Calculated properties

hexagonal europia was studied in r²SCAN+rVV10, where its site magnetic moment (max.) equals 5.94 μ_B, its saturation magnetization equals 1.98 T and its magnetic energy difference ΔE = E_other − E_FM (lowest-energy other order) equals 1 meV per magnetic atom.
La3 Pb1 (space group Pm-3m) was studied in r2SCAN meta-GGA, where its cell volume per atom equals 32.9 Å³ per atom.
Ag1 Bi2 I3 O2 (space group P4/nmm) was studied in HSE06 hybrid DFT, where its calculated electronic band gap equals 1.38 eV.
EuFe2As2 (europium iron arsenide) (space group I4/mmm) was studied in r2SCAN meta-GGA, where its formation enthalpy equals -0.65 eV per atom.
Within r2SCAN meta-GGA, H9 Th2 Ti4 (space group R3) is found to have a cell volume per atom of 10.7 Å³ per atom.
Ba1 Pt1 Te1 (space group P63mc) was studied in GGA-PBE, where its cell volume per atom equals 32.1 Å³ per atom.
B2 Ga1 O6 Ta1 (space group R-3) was studied in DD-r²SCANH with spin-orbit coupling, where its calculated electronic band gap equals 5.03 eV.
Within r²SCAN+rVV10, LaCoB (space group P4/nmm) is found to have a magnetic moment of 0.13 Bohr magnetons per atom.
NiO(OH) (nickel oxide hydroxide) (space group Cm) was studied in r²SCAN+U+rVV10, where its formation enthalpy equals -0.99 eV per atom. In experiments on NiO(OH) (phase not stated), the formation enthalpy is -391.2 kJ/mol (298 K).
Co3 H1 Pt1 (space group Pm-3m) (double counting: fixed, kelvin: 600) was studied in PBEsol+DMFT at 600 K with a fixed double counting, paramagnetic, where its paramagnetic DMFT band gap equals 0.0 eV, its m*/m_band (DMFT) equals 2.3, its Sommerfeld coefficient γ per formula unit from DMFT equals 76.3 mJ/(mol K²), its largest screened local moment along one axis from paramagnetic DMFT equals 0.9 μ_B and its largest equal-time local moment along one axis in DMFT equals 1.63 μ_B.
Within r2SCAN meta-GGA, WOsSi (space group Pnma) is found to have a magnetic moment of 0.00 Bohr magnetons per atom.
ν-dysprosium borate (space group P-1) was studied in GGA-PBE, where its cell volume per atom equals 11.5 Å³ per atom.
Within r2SCAN meta-GGA, Y3TiBi5 (space group P63/mcm) is found to have a ρ of 9.13 g/cm3, an energy above the lowest-energy combination of other phases of 82 meV per atom, an atomization energy per atom of 3.88 eV per atom and a density of states at the Fermi energy of 0.35 per eV per atom.
Within r²SCAN+rVV10, HoSnBi (space group Cmcm) is found to have a ρ of 9.96 g/cm3, an energy above the lowest-energy combination of other phases of 70 meV per atom and a density of states at the Fermi energy of 0.37 per eV per atom.
Co1 F4 Rb1 (space group P21/c) was studied in r²SCAN+U, where its magnetic moment equals 0.00 Bohr magnetons per atom.
LiCrSiO4 (space group Cmcm) was studied in r²SCAN+U, where its magnetic moment equals 0.00 Bohr magnetons per atom.
CsYMgF6 (space group Imma) was studied in HSE06 hybrid DFT, where its calculated E_g (direct) equals 8.29 eV.
Cl6 Li1 Tl2 V1 (space group P-3m1) was studied in r²SCAN+U+rVV10, where its formation enthalpy equals -1.51 eV per atom.
Within GGA-PBE, CdTe (space group Cmcm) is found to have a calculated electronic band gap of 1.14 eV. Experiment gives CdTe (F-43m) a band gap of 1.5 eV (bulk).
Within GGA-PBE, CsEuI3 (space group Pnma) is found to have a formation enthalpy of -1.63 eV per atom.
As6 Hf4 Os7 (space group Im-3m) was studied in GGA-PBE, where its cell volume per atom equals 16.2 Å³ per atom.
Os1 Th1 (space group Cmcm) was studied in GGA-PBE, where its cell volume per atom equals 23.2 Å³ per atom.
Within r²SCAN+rVV10, Cu2 Mn1 Te2 (space group C2/m) is found to have a magnetic moment of 0.00 Bohr magnetons per atom.
Within r²SCAN0, Cs2HfF6 (space group P-3m1) is found to have a calculated electronic band gap of 10.89 eV.
Within GGA-PBE, Fe2 Mn1 P2 (space group I4/mmm) is found to have a ρ of 6.15 g/cm3, an energy above the lowest-energy combination of other phases of 173 meV per atom, an atomization energy per atom of 4.55 eV per atom and a density of states at the Fermi energy of 0.57 per eV per atom.
Cl1 Eu2 H1 O2 (space group C2/m) was studied in GGA-PBE, where its site magnetic moment (max.) equals 6.58 μ_B, its saturation magnetization equals 1.50 T, its magnitude of the spin polarisation P at the Fermi energy equals 87 % and its magnetic energy difference ΔE = E_other − E_FM (lowest-energy other order) equals 1 meV per magnetic atom.
Within r2SCAN meta-GGA, B2 Ta1 W3 (space group Fmm2) is found to have a bulk elastic modulus of 323 GPa.
Within r2SCAN meta-GGA, NbO2F (niobium dioxyfluoride) (space group P3m1) is found to have a magnetic moment of 0.00 Bohr magnetons per atom.
Cr1 H4 Na1 (space group R3) was studied in r2SCAN meta-GGA, where its magnetic moment equals 0.00 Bohr magnetons per atom.
Be2 Co5 Mn1 (space group R-3m) was studied in r2SCAN meta-GGA, where its ρ equals 7.54 g/cm3, its atomization energy per atom equals 4.40 eV per atom and its density of states at the Fermi energy equals 0.67 per eV per atom.
Cr1 F4 K1 (space group Cmc21) was studied in GGA-PBE, where its site magnetic moment (max.) equals 2.29 μ_B, its saturation magnetization equals 0.00 T and its magnetic energy difference ΔE = E_other − E_FM (lowest-energy other order) equals -26 meV per magnetic atom.
Co1 F6 Hf1 (space group R-3m) was studied in r²SCAN+U, where its formation enthalpy equals -3.42 eV per atom.